Simulation summary

DFT-PBEsol gives the (010) surface of SiO2 (silicon(IV) oxide) (Pna21, No. 33) (t_film = 14.1 Å) an E_vac − E_VBM of 8.03 eV. When SiO2 (amorphous) is measured, the ionisation energy is 9.4 eV.

DFT-HSE06 predicts that a two-dimensional (2D) nanosheet of Ge2SSe has an E_vac − E_VBM of 4.60 eV.

DFT-PBEsol gives GeSi4C (P3m1, No. 156) a mean density of states in a window of roughly ±0.4 eV centred on E_F of 0.147 states/eV per atom.

PET-OMAD-S (machine-learned potential) predicts that Mo-site In in MoTiSe4 (P-6m2, No. 187) (1-in-4 replacement) (remark: doubtful: it includes the strain energy of another functional's geometry) has an energy of substitution of 3.50 eV.

DFT-PBE predicts that a (0001)-oriented Mo3RbTe3 surface (P63/m, No. 176) (t_film = 4.6 Å) (remark: doubtful: it includes the strain energy of another functional's geometry) has a surface energy per unit area of 0.74 J/m^2.

DFT-PBE predicts that Ga substituting for Si (next to 4 C) in Si2CGe (P3m1) (6.25% Ga) (remark: doubtful) has a mean density of states in a window of roughly ±0.4 eV centred on E_F of 0.115 states/eV per atom.

EAM (force field) predicts that Cu3Ni2Co (Pmmm, No. 47) has a volume of 11.4 A^3/atom.

DFT-HSE06 gives Cd-site Au in greenockite (cadmium monosulfide) (1-in-18 replacement) a calculated largest gap near E_F of 1.153 eV, a calculated E_gap (HOMO-LUMO) of 0.671 eV, a net spin magnetization integrated over the cell of 1 μB and a maximum local spin moment of 0.274 μB. In the lab, undoped CdS (wurtzite, P63mc) shows a band gap of 2.42 eV (at Γ).

DFT-PBE gives a (001)-oriented rutile germanium(IV) oxide surface (P42/mnm, No. 136) (t_film = 7.2 Å) (remark: doubtful: it includes the strain energy of another functional's geometry) a surface energy per unit area of 2.05 J/m^2.

PET-MAD-S 1.6 (machine-learned potential) predicts that the (11-20) surface of TaVC2 (R-3m) (4.6 Å film) has a surface energy per unit area of 3.77 J/m^2.

DFT-PBEsol predicts that the (010) surface of Ta3WMo2 (Amm2) (9.6 Å film) has a mean density of states in a window of roughly ±0.2 eV centred on E_F of 1.059 states/eV per atom.

DFT (LDA) predicts that a (100)-oriented GeSi2 surface (Imm2, No. 44) (H-terminated 7.8 Å slab) has a calculated direct gap E_g,dir of 1.097 eV.

DFT-r2SCAN gives B20 nickel monosilicide a mean density of states in a window of roughly ±0.2 eV centred on E_F of 0.320 states/eV per atom.

PBE+D3(BJ) gives Sn2TiSe6 (C2/m, No. 12) an average layer spacing d_avg of 5.830 Å.

DFT-PBEsol gives a (110)-oriented L21 AlNi2Nb surface (t_film = 6.3 Å) a work function Φ of 4.36 eV.

DFT-PBE gives Na3Li3Cl4I2 (P2/m) an effective mass of electrons of 0.40 mₑ.

DFT-r2SCAN gives Ge-site Bi (site 2 of 2) in SnGeSiN4 (Pm, No. 6) (1-in-4 replacement) (remark: doubtful) a net spin magnetization integrated over the cell of 0.993 μB.

DFT-PBE gives C substituting for P in HfTiSbP (P63mc) (1 in 8) a mean density of states in a window of roughly ±0.4 eV centred on E_F of 0.408 states/eV per atom.

MACE-MPA-0 (machine-learned potential) predicts that PdTiSi2 (Pmc21, No. 26) has a ΔH_f of -0.49 eV per atom.

PET-OMat-S (machine-learned potential) predicts that RuMn2Ge (Ama2, No. 40) has a Hill shear modulus of 95.25 GPa and a VRH Young's modulus of 243.2 GPa.

PBE+D3(BJ) gives a two-dimensional (2D) nanosheet of PtZrSe2Te2 (Pm, No. 6) (1 layer thick) a ΔH_f of -0.57 eV per atom.

r2SCANh gives a sheet of BP a calculated band-gap energy of 1.47 eV.

PET-OMat-S (machine-learned potential) gives NiGa2S4 (nickel thiogallate) (P-3m1, No. 164) (remark: doubtful: it includes the strain energy of another functional's geometry) a ΔH_f of -0.54 eV per atom.

PBE+D3(BJ) gives a neutral O-site vacancy (site 1 of 3) in Cd2P2O7 (cadmium diphosphate) (C2/m, No. 12) (cell size N_atoms = 33) a calculated largest gap near E_F of 2.539 eV and a calculated E_gap (HOMO-LUMO) of 2.539 eV.

PBE+D3(BJ) gives SbTaSe4 (Cm, No. 8) an a-axis length of 12.53 Å, a b lattice parameter of 3.558 Å, a lattice constant c of 6.619 Å, a volumetric mass density of 7.084 g/cm³, a mean nearest-neighbor separation of 2.614 Å and a conventional unit-cell parameter β of 100.7 degrees.

PBE+D3(BJ) predicts that a two-dimensional (2D) nanosheet of WSeTe (R3m, No. 160) (4-layer slab) has a cleavage energy E_cl of 0.69 J/m^2.

DFT-r2SCAN predicts that a (100)-oriented SnZnBeGeP4 surface (I-4, No. 82) (t_film = 8.1 Å) has an E_vac − E_VBM of 5.15 eV.

PET-OMat-S (machine-learned potential) gives Al2S3 (R-3c) a volume of 17.5 A^3/atom.

DFT-PBE predicts that BiRh2Zr2Sb (R3m, No. 160) has a ΔH_f of -0.85 eV per atom.

DFT-PBEsol predicts that BaSrTiPbO6 (Cm) has a volume of 13.6 A^3/atom.

DFT-r2SCAN predicts that a neutral Ga antisite on the Sb site (site 1 of 3) in Al2Ga2AsSb3 (Pm, No. 6) (32-atom supercell, referenced to the pure elements) (remark: doubtful) has an E_form of 1.83 eV.

PBE+D3(BJ) predicts that a (110)-oriented antifluorite dilithium oxide surface (t_film = 4.9 Å) has a surface energy per unit area of 1.63 J/m^2.